Computed values

r²SCAN+rVV10 predicts that Al5 As7 Ti1 Zn1 (P1) has a shear modulus of 32 GPa and a Young's modulus of 84 GPa.